Computed values

1. (010) Hf5Ru6Zr surface in Cmmm, #65, film thickness 13.6 Å: PBEsol density of states within about 0.2 eV of the Fermi level 0.534 states/eV per atom
2. Hf3O8Ti in Pm, #6: r2SCAN computed widest gap near the Fermi level 2.673 eV, computed gap between filled and empty levels 2.673 eV
3. (100) ScZn5Zr2 surface in I4/mmm, #139, film thickness 6.6 Å: r2SCAN surface energy 1.57 J/m²
4. Sc2S in P63/mmc: HSEsol density of states within about 0.2 eV of the Fermi level 1.229 states/eV per atom
5. (100) AgSb4Sn5 surface in I4/mmm, #139, film thickness 6.0 Å: PBEsol computed band gap 0.00 eV
6. (001) Mo2V7W2 surface in C2/m, #12, film thickness 17.1 Å: optPBE-vdW (remark: doubtful: it includes the strain energy of another functional's geometry) surface energy 2.89 J/m²
7. (11-20) Ge3Sn surface in R-3, #148, film thickness 10.3 Å: r2SCAN density of states within about 0.2 eV of the Fermi level 0.307 states/eV per atom
8. CuLaPdZn in R3m, #160, neutral Zn-site vacancy, cell size N_atoms = 32: PBEsol density of states within about 0.4 eV of the Fermi level 0.572 states/eV per atom
9. VMn2Co in Fm-3m, (110) surface, 6.0 Å film: MS-PBEl (remark: doubtful) density of states within about 0.2 eV of the Fermi level 0.472 states/eV per atom, spin polarisation near the Fermi level -35.79 %, largest spin moment on one atom 3.436 μB
10. CoFe3Pt4 in P4/mmm, #123: PBEsol volume 13.3 Å³ per atom
11. montebrasite (AlHLiO5P), neutral Al-site vacancy (site 2 of 2), cell size N_atoms = 36: rev-vdW-DF2 net spin moment of the cell 2.999 μB
12. (010) AlGaNSb surface in Cc, #9, film thickness 11.2 Å: HISS+SOC computed smallest direct gap 1.628 eV
13. Fe3Co3Ni in P1, Ga substituting for Co (next to 4 Co, 6 Fe and 4 Ni), 1 in 12: PBEsol lattice constant a 2.424 Å, lattice constant b 3.945 Å, lattice constant c 8.275 Å, mean distance from the doped site to its 14 nearest neighbours 2.601 Å, change in volume per atom 0.632 %
14. Pb5STe4 in R-3m, (11-20) surface, 6.7 Å film: rSCAN electron affinity 4.33 eV
15. (010) Ag2Cr2S6Sn surface in C2/m, #12, film thickness 10.7 Å: r2SCAN surface energy 0.59 J/m²
16. C3N4Nb6Ta in Cm, #8, F dopant on a N site (site 4 of 4), 1/12 substitution: HSE06 density of states within about 0.4 eV of the Fermi level 0.348 states/eV per atom